At the r²SCAN level, a self-trapped electron in BiScO3 (space group C2/c) shows a trapping energy of 0.20 eV, a level below conduction band of 1.79 eV and a distortion energy of 1.59 eV.

At the r2SCAN+rVV10 level, a hole trapped by its own lattice distortion in ICl3 (space group P2_1/c) shows a trapping energy of 0.30 eV, a level above valence band of 0.98 eV, a distortion energy of 0.68 eV and a hopping barrier of 0.16 eV.

According to r2SCAN+rVV10, a hole trapped by its own lattice distortion in beta-InSe (space group P6_3/mmc) (remark: no self-trapped carrier was found) has a trapping energy of 0.00 eV.

At the r²SCAN level, a self-trapped electron polaron in MgTa2O6 (space group Pbcn) shows a trapping energy of 0.62 eV, a level below conduction band of 1.66 eV, a distortion energy of 1.04 eV and a hopping barrier of 0.17 eV.

At the r²SCAN level, a self-trapped electron polaron in Zr2Pt2GaBi (space group I-42d) (remark: no self-trapped carrier was found) shows a trapping energy of 0.00 eV.

At the r²SCAN level, a self-trapped hole in hexagonal BaTiO3 (space group P63/mmc) (remark: The perfect crystal gains by a distortion that a defect or a carrier set off in another calculation, so it is probably unstable at 0 K, and these numbers are for the undistorted form) shows a trapping energy of 0.63 eV, a level above valence band of 1.86 eV and a distortion energy of 1.23 eV.

At the r²SCAN level, a hole trapped by its own lattice distortion in BeCN2 (space group I-42d) shows a trapping energy of 0.51 eV, a level above valence band of 1.90 eV and a distortion energy of 1.39 eV.

According to r²SCAN, a self-trapped electron polaron in carlfriesite (CaTe3O8) has a trapping energy of 0.63 eV, a level below conduction band of 1.80 eV, a distortion energy of 1.17 eV and a hopping barrier of 0.38 eV.